Computed values

hexagonal tricobalt nitride (spins alternating (0001) planes) was studied in GGA-PBEsol, where its magnetic moment per atom equals 0.00 μB per atom. NiAu in R-3m, No. 166 (on the lattice of PdAu) was studied in GGA-PBEsol, where its magnetic moment per atom equals 0.27 μB per atom. Within SCAN, Heusler FeCo2In in Fm-3m is found to have a magnetic moment per atom of 1.38 μB per atom. Co<sub>2</sub>Pt<sub>5</sub>Pd<sub>3</sub>Si<sub>5</sub> in R3m, No. 160 was studied in r²SCAN, where its magnetic moment per atom equals 0.15 μB per atom.